Within RPBE, the (001) surface of Co3Ga4 (I-4m2) (slab: large) is found to have an energy of carbon adsorption with the revised Perdew–Burke–Ernzerhof (RPBE) functional of 2.90 eV, an energy of oxygen adsorption with the revised Perdew–Burke–Ernzerhof (RPBE) functional of -0.10 eV and a RPBE adsorption energy difference E_ads(C) − E_ads(O) of 3.00 eV.
Cu27Pb2Sn24Sb4 (R-3m, #166) was studied in r2SCAN, where its net magnetic moment μ equals 0.0 Bohr magnetons per atom.
Zr6O11 (Pmm2, #25) was studied in r2SCAN, where its mean atomic volume equals 12 Å3/atom.
Within r2SCAN+rVV10, Sn3Sb2SeI4 (R3m, #160) is found to have a heat of formation of -0.4 eV/atom.
Within HSE06, Li5MgSbSe2 (Imm2, #44) is found to have a theoretical minimum direct energy gap of 2.12 eV and a theoretical band gap including spin-orbit coupling of 2.09 eV.
YThBeAl2Si3 (0001) (P3m1, #156) was studied in r2SCAN, where its surface energy γ equals 0.9 J/m^2.
Zn7In2Te9 (P3m1) was studied in r2SCAN, where its decomposition energy (negative if stable) equals 37 meV per atom and its DOS at the Fermi level equals 0.07 per eV per atom.
Within r2SCAN, Li2Mg3Mo5N10 (R3m) is found to have a mass per unit volume of 6.10 g/cc, a decomposition energy (negative if stable) of 19 meV per atom, an atomization energy per atom of 5.13 eV/atom and a DOS at the Fermi level of 0.18 per eV per atom.
HfGaGe (Cmcm, #63) was studied in PBEsol, where its mean atomic volume equals 17 Å3/atom.
Within r2SCAN, NaSr2Y(CN2)4 (P-1, #2) is found to have a net magnetic moment μ of 0.0 Bohr magnetons per atom.
As measured, BiVO4 (C2/c) has a bulk modulus of 150 GPa. Within r2SCAN, BiVO4 (bismuth vanadate) (I4_1/acd, #142) is found to have a B0 of 75 GPa.
Sc2Ti12W4B4C17 (R-3m, #166) was studied in r2SCAN, where its heat of formation equals -0.7 eV/atom.
Within r2SCAN, ScZr2TaSnC3 (P6_3mc, #186) is found to have a mass per unit volume of 7.87 g/cc, a decomposition energy (negative if stable) of -10 meV per atom, an atomization energy per atom of 7.08 eV/atom and a DOS at the Fermi level of 0.29 per eV per atom.
Within r2SCAN, BaRu2Ga9 (P6/mmm) is found to have a net magnetic moment μ of 0.0 Bohr magnetons per atom.
Within derived from HSE06, and from the study of self-trapping (r2SCAN+rVV10, with the carrier's self-interaction removed), with any spin-orbit correction, Na7Mg8CdOF23 (Pm, #6) is found to have a theoretical bandgap with any SOC correction, minus the depth of the hole polaron level of 2.00 eV.
Within r2SCANh, Ca7Ta16PoO48 (Pm, #6) is found to have a theoretical band gap including spin-orbit coupling of 2.33 eV, a mass per unit volume of 7.63 g/cc and a decomposition energy (negative if stable) of 26 meV per atom.
Within HSE06, YWO4 (Cmmm, #65) is found to have a largest site-resolved magnetic moment of 0.40 μB, a saturation magnetization of 0.00 T and an energy by which FM order is favored over the best competing order of -2 meV per magnetic atom.
SrLa3Al4O12 (R-3m, #166) was studied in r2SCAN, where its mass per unit volume equals 6.13 g/cc, its decomposition energy (negative if stable) equals 22 meV per atom, its atomization energy per atom equals 6.53 eV/atom and its DOS at the Fermi level equals 0.40 per eV per atom.
Mg2Ni4Ir9Cu5 (R3m, #160) was studied in r2SCAN, where its mean atomic volume equals 13 Å3/atom.
Within r2SCAN, Zr10Ta7C16O2 (P-3m1) is found to have a mean atomic volume of 12 Å3/atom.
Within r2SCAN, the (0001) surface of Zr3Al8C8S2 (P-3m1) is found to have an electron work function of 5.8 eV.
NbHgZn6 (Fm-3m, #225) was studied in r2SCAN+rVV10, where its mass per unit volume equals 9.11 g/cc, its decomposition energy (negative if stable) equals 128 meV per atom, its atomization energy per atom equals 2.17 eV/atom and its DOS at the Fermi level equals 0.34 per eV per atom.
Within r2SCAN+rVV10, RbPb12MoS14 (R-3, #148) (remark: the magnetic order is undecided) is found to have a largest site-resolved magnetic moment of 2.06 μB, a saturation magnetization of 0.05 T and an energy by which FM order is favored over the best competing order of 1 meV per magnetic atom.
CdSb2O6 (P2, #3) was studied in r2SCAN+rVV10, where its B0 equals 172 GPa.
Within r2SCAN, a dilute Cu solute in TaN (tantalum nitride) (P6_3/mmc, #194) is found to have an E_sol(Cu) of 2.44 eV, an enthalpy of solution of Cu at saturation of 2.44 eV, a volume change per Cu solute atom of -1.7 Å³ and a solution enthalpy difference (at saturation minus from the element) of 0.00 eV.
Within r2SCAN, Li16La7Co8InH64 (P-3m1, #164) is found to have a net magnetic moment μ of 0.0 Bohr magnetons per atom.
Within r2SCAN, AgBi2TaO4(TeO3)2 (100) (P-1, #2) is found to have a surface energy γ of 0.4 J/m^2.
Within r2SCAN, UB6O12 (P2_1/c, #14) is found to have a net magnetic moment μ of 0.0 Bohr magnetons per atom.
Within r2SCAN, IrSiAsP (P21) is found to have a heat of formation of -0.5 eV/atom.
Ti6Sn4W3MoO32 (P1, #1) was studied in r2SCAN+rVV10, where its mean atomic volume equals 11 Å3/atom.
Within r2SCAN, Er3Zn4Si4 (Immm, #71) is found to have a B0 of 99 GPa.
Within HSE06, BiSiS3 (R-3, #148) is found to have a theoretical E_gap of 1.6 eV.